First-principles data

At the a mean-field microkinetic model on r²SCAN+rVV10//rev-vdW-DF2 (worse than guessing on published processes) level, PtSi thermal ALD (PtCl₂(CO)₂ → SiHCl₃ → H₂ pulse sequence) on PtSi(011) (Si-terminated, b < a < c) (doses: 10 Pa for 2 s then 100 Pa for 10 s then 100 Pa for 10 s, with 5 s purges) (remark: this model missed its lab check; growth from the precursor alone may be false; the model has no sink for the precursor's carbon, so any that stays limits growth; some by-products' volatility is assumed; saturation is unsure, as dense layers rebuild the surface; self-limited growth, off the film's composition) shows a net growth per cycle (GPC) of Pt at 400 °C of 1.4 atoms/nm² and a net growth per cycle (GPC) of Si at 400 °C of 0.75 atoms/nm².